{"compound": "Rb2O", "space_group": "P2_1/c", "method": "r2SCAN+rVV10", "signed distance to the hull of all other phases (positive above) [meV per atom]": 25}
{"compound": "ZnLi2Ge2Si2", "space_group": "I-4", "method": "DFT-r2SCAN", "ΔE_f [eV/atom]": -0.14}
{"compound": "TaHf3C4", "space_group": "R-3m", "method": "DFT-r2SCAN", "ΔE_f [eV/atom]": -1.01}
{"compound": "ZnLaI", "space_group": "P-3m1", "method": "r2SCAN+rVV10", "ρ_calc [g/cm3]": 5.68, "signed distance to the hull of all other phases (positive above) [meV per atom]": 7, "E_coh [eV/atom]": 3.47, "D(E_F) [per eV per atom]": 0.66}
{"compound": "AcFrSiS4", "space_group": "P2_12_12_1", "method": "HSEsol", "ΔE_f [eV/atom]": -1.67}
{"compound": "LaI3", "space_group": "P63/m", "method": "DD-r2SCANH with spin-orbit coupling", "DD-r2SCANH minimum direct gap minus fundamental gap [eV]": 0.00}
{"compound": "Mo3Al8", "space_group": "C2/m", "method": "DFT-PBE", "atomic volume [Å3/atom]": 15.2}
{"compound": "Cu2LiSbS4", "space_group": "I-4", "method": "DFT-HSE06", "calculated electronic band gap [eV]": 1.46}